Ir(111) slab with a p(2×2) array of O adatoms in threefold fcc positions (¼ monolayer), Sn atom (in ClSn; bonded to Cl, and to 3 Ir of the surface) of reacted SnCl4 (split into ClSn (on Ir) and 3 × Cl (on Ir)), adsorbed at an areal density of 0.98/nm²
functional: r2SCAN ΔSCF on r2SCAN+rVV10 geometries
remark: not checked against measurements; other products may be lower
core-level Sn 3d5/2 binding-energy shift (relative to Sn bonded to 4 Cl in gaseous SnCl4, after adding the adsorbate-free surface's work function): -3.63 eV
initial-state part of the Sn 3d5/2 shift (relative to Sn bonded to 4 Cl in gaseous SnCl4, after adding the adsorbate-free surface's work function): -0.45 eV
final-state (screening) part of the Sn 3d5/2 shift (relative to Sn bonded to 4 Cl in gaseous SnCl4, after adding the adsorbate-free surface's work function): -3.18 eV

amorphous In-Ga mixed oxide with a molar In-to-Ga ratio of 3:1, O atom (bonded to 2 In and 1 Ga at 1.86 to 2.24 Å), pristine structure from quench run 5
functional: LAK on r2SCAN geometries
remark: such values missed their lab check; a learned potential made the glass; the sign means little, as η is near 1
quadrupole coupling C_Q of ¹⁷O: -4.02 MHz

4H-carborundum, Ti(Si)–Nᵢ center, 4H polytype, charge +2, spin 1/2, on the quasi-cubic site of Si, about Cs symmetry, nucleus: C with 3 Si at 1.85 to 1.87 Å and 1 Ti at 1.96 Å, 2.71 Å from the atom with the most spin, mean of 2 alike
functional: r2SCAN on HSE06 geometries
net spin on the atom (in its Voronoi cell): 0.033 electrons

gaseous Ta(NtBu)Cl, name: (tert-butylimido)chlorotantalum
functional: G0W0@ωB97X-D3(BJ)//ωB97X-D3(BJ)
remark: not checked against measurements; spin-contaminated
binding energy of occupied level 13 (counted from the highest, with levels of like energy grouped): 22.4 eV
binding energy of occupied level 14 (counted from the highest, with levels of like energy grouped): 22.9 eV
binding energy of occupied level 15 (counted from the highest, with levels of like energy grouped): 24.5 eV
binding energy of occupied level 16 (counted from the highest, with levels of like energy grouped): 26.7 eV

TaN in P-6m2, Ar trapped at a vacancy of Ta, Ar next to 6 N and 8 Ta
functional: r2SCAN meta-GGA
remark: not checked against measurements; the small cell strains the interstitial, raising its energy; a lower, broken-up form of the interstitial isn't counted
binding energy of interstitial Ar to the vacancy (positive if they attract, without zero-point energy): 10.19 eV
binding energy of interstitial Ar to the vacancy (positive if they attract, with zero-point energy): 10.21 eV

reaction Ru(dmbd)(CO)3* → Ru(dmbd)(CO)2* + CO* on Ru(0001) precovered with 7.5 NH per nm², 1.59 nm² cell, dmbd: 2,3-dimethylbutadiene
functional: rev-vdW-DF2
remark: this method missed its lab check on clean surfaces' barriers; a ligand is bound by another atom than usual; the layer has a lower arrangement that the search missed
activation barrier from the adsorbed reactant: 0.14 eV

ZrO₂:Sc,H (antipolar Pbca, Sc = 6.25% of cations, H = 3.12% of anions), fully relaxed Zr₃₀Sc₂O₆₂H₂ supercell, one special quasi-random structure
functional: DFT-LDA
remark: not checked against measurements
energy relative to the polar Pca21 phase: -11.5 meV per formula unit

Mg-doped GaAlAs₂ (P-4m2, 1.4×10²¹ cm⁻³, 12.5% of Ga sites substituted), ordered alloy, periodically repeated neutral dopants, lattice constants fixed at the undoped r2SCAN values, no SOC
functional: HSE06 on r2SCAN geometries
remark: this method missed its lab check
calculated change in the band gap (undoped host with as many holes in jellium): -0.009 eV
rise of the absorption edge (undoped host with as many holes in jellium): 0.376 eV
optical effective mass (undoped host with as many holes in jellium): 0.494 m_e
unscreened plasma energy (undoped host with as many holes in jellium): 1.95 eV

otherwise clean germanium(001)-2×1, strained by −3.0% in-plane, reaction SiH2* → SiH* + H* (decomposition of an adsorbed fragment; the group's H moves to a surface Ge atom that is bonded to its site) bridging neighbouring atoms of two dimers in one row (Ge and Ge), periodic surface cell, 2.41 nm²
functional: r2SCAN+rVV10
remark: a state with two lone dangling bonds may have a lower, spin-polarized form
zero-point correction to the reaction energy: -0.03 eV

Ru/o-HfO₂/Ru stack in short circuit ((111)-oriented Pca2_1 film, (0001)-oriented metal), 6 cation planes thick, hcp Ru strained to fit the film, abrupt single-domain model, polarization counted from cubic fluorite, with 1/2 H added for each outermost cation at its top interface, polarized toward the top interface
functional: PBEsol with a finer k-mesh on r2SCAN+rVV10 geometries
remark: not checked against measurements; includes any change in the interface's reconstruction
energy change from the stoichiometric interface (relative to H2 at 0 K, uncorrected): -0.58 eV per H added

β-Si3N4 in P63/m, interstitial Ag, charge -2, spin 1/2, about Cs symmetry, nucleus: N with 3 Si at 1.69 to 1.83 Å, 1.83 Å from the atom with the most spin, mean of 2 alike
functional: HSE06 hybrid DFT
remark: this charge is never the stable one
net p spin on the atom (in its PAW sphere): 0.010 electrons

SiO₂ film on (112̄0)-oriented 4H-SiC, Si atom (bonded to 2 O at 1.63 to 1.77 Å and 2 C at 1.86 to 1.88 Å; 3.2 Å from the defect's centre; 0.7 Å into the 4H-SiC from the interface) at a Si vacancy (charge +1; spin moment 1 μB; 0.7 Å into the 4H-SiC from the interface) in a stack
functional: HSE06 ΔSCF
remark: atoms' shifts narrowly missed their lab check; one small model of the interface; the mean of any spin-split line; includes a wider rearrangement of the stack; atoms move off their sites; the frozen core made Si's shifts 12% too large in test molecules
core-level Si 2p binding-energy shift (relative to the mean line inside the 4H-SiC without the defect): 2.23 eV

SiO₂(101) (α-cristobalite, 4.9 single silanols/nm²), band of the Si-O stretch of OH bonded to Si (mixed with the motion of the slab's own bonds; bend of OH bonded to Si; 2 modes per cell) at the reacting site before the step O-SiMe3* + InMe3 → O-InMe2* + SiMe4 (earlier: SiMe3(NMe2) binds at O-H and loses NMe2 as HNMe2), supercell cross-section 1.6 nm²
functional: rev-vdW-DF2
remark: not checked against measurements
infrared intensity (per cell, field normal to the surface): 2.6 km/mol

in-diffusion of F at Mo/Si-terminated tetragonal MoSi₂(110), the most weakly bound atom of an adsorbed layer of 5.6 F atoms/nm² (3 per cell), with the others left on the surface, from its most stable site on the surface to that 2.15 to 4.3 Å deep
functional: BEEF-vdW on rescaled rev-vdW-DF2 geometries
remark: not checked against measurements; a lower route may have been missed; the saddle leads to a state with a displaced host atom
overall barrier (without zero-point energy): 5.30 eV

tetragonal (P42/nmc) ZrO2 with Al on 3.12% of the cation sites and Cl on 1.56% of the anion sites, stress-free, one quasi-random Zr31AlO63Cl cell
functional: DFT (PBEsol)
remark: not checked against measurements
mean optical permittivity: 5.53

the reaction EtCpH* → (EtCp)* + H* on Rh(100), EtCpH: 1-ethylcyclopentadiene
functional: harmonic transition-state theory on rev-vdW-DF2
remark: this method missed its lab check on barriers
log10 of the forward rate constant in s⁻¹ (200 °C): 12.8
log10 of the forward rate constant in s⁻¹ (300 °C): 12.9
log10 of the forward rate constant in s⁻¹ (400 °C): 12.9
log10 of the backward rate constant in s⁻¹ (300 °C, per site at unit coverages): 4.4
log10 of the reaction probability per collision from the gas (300 °C): 0.0

one niobium atom on an unsupported 1T-PtS₂ monolayer with two sulfur vacancies, one on each side, at the closest possible distance, adatom at its binding site
functional: r2SCAN+rVV10
remark: this method missed its lab check
distance from the sheet's mid-plane: 1.29 Å

Ge4SeS3 in P-1, interstitial F, an ordered alloy
functional: HSE06 hybrid DFT
remark: a lower state may be missing; this method missed its lab check
transition level above valence band (+1/-1): 1.01 eV
transition level below conduction band (+1/-1): 0.62 eV

Cu(CF2C(O)CHC(CF3)O) adsorbed on Al/Cu-terminated η2-CuAl(001) (axes b < c < a)
functional: rev-vdW-DF2
shortest bond from adsorbate Cu to surface Cu: 2.42 Å
shortest bond from adsorbate Cu to surface Al: 2.44 Å
shortest bond from adsorbate O to surface Al: 1.85 Å
shortest bond from adsorbate C to surface Al: 2.13 Å
longest O-C bond length within the adsorbate: 1.34 Å
longest C-C bond length within the adsorbate: 1.51 Å

wurtzite gallium mononitride, Li(Ga)–P(N) center, charge +1, spin 1/2, about C1 symmetry, nucleus: N with 1 Li at 1.88 Å and 3 Ga at 1.89 to 1.91 Å, 2.94 Å from the atom with the most spin, mean of 2 alike
functional: DD-PBE0 on HSE06 geometries
remark: this charge is never the stable one
isotropic ¹⁴N hyperfine coupling a: 12.2 MHz
axial ¹⁴N hyperfine coupling b (A∥ = a + 2b): 4.25 MHz
quadrupole coupling eQVzz/h of ¹⁴N: -1.70 MHz
net spin on the atom (in its Voronoi cell): 0.083 electrons

monoclinic ZrO2 in P21/c, Cr on Zr's site, charge +1, spin 1/2, about C1 symmetry, nucleus: O with 1 Cr at 1.62 Å and 2 Zr at 2.43 to 2.58 Å, 1.62 Å from the atom with the most spin
functional: r2SCAN on HSE06 geometries
remark: in a test radical the isotropic part was over 25% off the all-electron value
isotropic ¹⁷O hyperfine coupling a: 16.0 MHz
axial ¹⁷O hyperfine coupling b (A∥ = a + 2b): -5.82 MHz

layer of (001)-oriented m-HfO₂ with an amorphous SiO₂ underlayer, O atom (bonded to 1 Si at 1.62 Å and 2 Hf at 2.08 to 2.48 Å; 2.8 Å from the defect's centre; 0.2 Å into the monoclinic HfO2 from the interface) at an O vacancy (charge 0; 0.6 Å into the amorphous SiO2 from the interface) in a stack
functional: PBEsol ΔSCF on HSE06 geometries
remark: atoms' shifts narrowly missed their lab check; one small model of the interface
core-level O 1s binding-energy shift (relative to the same atom without the defect): -0.06 eV
initial-state part of the O 1s shift (relative to the same atom without the defect): -0.01 eV
final-state (screening) part of the O 1s shift (relative to the same atom without the defect): -0.05 eV

neutral 180° domain wall in monolayer SiSe of the SnS type, wall initially centred on an upper-metal row, two walls per 10-cell supercell
functional: DFT-LDA
remark: not checked against measurements; the walls overlap; the wall may be at a saddle, and functionals differ widely
peak polar displacement between the walls as a share of the uniform layer's: 0.88

aqueous conversion of [Ce(H2PO4)2(H2O)6]⁺ (square antiprismatic, doublet, ligand bound by 2 phosphoryl O, protonated at phosphoryl O ×4) to [Ce(H2PO4)2(H2O)7]⁺ (capped square antiprismatic, doublet, ligand bound by 2 phosphoryl O, protonated at phosphoryl O ×4), balanced by liquid water; ligand, in any protonation state: phosphate
functional: ωB97M-V/SMD//B3LYP-D4 with 12 explicit outer waters and a learned potential's vibrations
remark: not checked against measurements; unsure by about 10 kJ/mol
standard Gibbs energy change at 25 °C: 4.0 kJ/mol

bimolecular gas-phase abstraction step CH₃ + Ta(CH₃)₃Cl₂ → CH₄ + Ta(CH₂)(CH₃)₂Cl₂
functional: PW6B95-D3(BJ)//ωB97X-D3(BJ)
remark: the same calculation in ωB97M-V missed its lab check on activation energies
activation enthalpy at 298 K (from separated reactants, doublet path): 27.6 kJ/mol

zirconium(IV) silicate in I4₁/amd, P(Si)–Hᵢ center, charge 0, atom: Zr with 8 O at 2.12 to 2.30 Å, 3.1 Å from the defect
functional: HSE06 ΔSCF on r2SCAN geometries
remark: such values missed their lab check, which had only other elements
core-level Zr 3d binding-energy shift (relative to the perfect crystal): -0.30 eV

amorphous In-Ga oxide (In:Ga = 1:1), O atom (bonded to 1 In and 2 Ga at 1.83 to 2.24 Å) (the higher in coupling of 2 such), defect-free, quenched sample 7
functional: LAK on r2SCAN geometries
remark: such values missed their lab check; a learned potential made the glass
quadrupole coupling C_Q of ¹⁷O: 4.99 MHz

monoclinic hafnium(IV) oxide in P2₁/c, Ti(Hf)–Fᵢ center, charge -2, spin 1/2, about C1 symmetry, nucleus: O with 1 Ti at 1.99 Å and 2 Hf at 2.01 to 2.02 Å, 1.99 Å from the atom with the most spin
functional: HSE06 hybrid DFT
net p spin on the atom (in its PAW sphere): -0.001 electrons

gas-phase protolysis Ru(Me-amd)2(CO)2 + (CH3)2NNH2 → Ru(CH3N(CH3)NH)(Me-amd)(CO)2 + HMe-amd, HMe-amd: N,N'-dimethylacetamidine, Me-amd: N,N'-dimethylacetamidinate
functional: ωB97X-D3(BJ)
Ru-N distance (reacting bond in the first reactant): 2.09 Å
Ru-N Mayer bond order (reacting bond in the first reactant): 1.02
Hirshfeld charge on the Ru in the first reactant: 0.42 e
H-N distance (reacting bond in the second reactant): 1.01 Å
H-N Mayer bond order (reacting bond in the second reactant): 0.99

amorphous Ga-Zn oxide (Ga:Zn = 5:1), O atom (bonded to 2 Ga and 1 Zn; 3.36 Å from the defect) at an O vacancy holding two H (charge +2; as one H on metal and a hydroxyl; the missing O was bonded to 2 Ga and 1 Zn; nearest metals Ga at 1.8 Å, Ga at 2.1 Å, Zn at 2.5 Å, Ga at 2.9 Å and Ga at 3.1 Å)
functional: LAK on r2SCAN geometries
remark: such values missed their lab check; a learned potential made the glass
quadrupole coupling C_Q of ¹⁷O: 5.48 MHz

reactant complex of the gas-phase protolysis Co(acac)2 + H2O2 → Co(acac)(OOH) + Hacac, quartet; Hacac: acetylacetone (enol), acac: acetylacetonate
functional: ωB97X-D3(BJ)
Co-O distance (bond that the reaction breaks): 1.94 Å
Co-O Mayer bond order (bond that the reaction breaks): 0.95
H-O distance (bond that the reaction breaks): 0.98 Å
H-O Mayer bond order (bond that the reaction breaks): 0.95
Co-O distance (bond that the reaction forms): 3.60 Å
Co-O Mayer bond order (bond that the reaction forms): 0.00

cobalt metal in P6₃/mmc, (0001) cleavage through a layer of substitutional Au on Co sites, 4.78 Au atoms/nm² (1 per 4 primitive in-plane cells), charge-neutral supercell, cleavage plane between atomic layers 1.98 Å apart, Au in the crystal prior to cleavage
functional: DFT (PBEsol)
Bader charge of Au: -0.67 e
shortest Au-Co distance: 2.457 Å
magnetic moment of Au: 0.14 μB
expansion normal to the sheet: 0.19 Å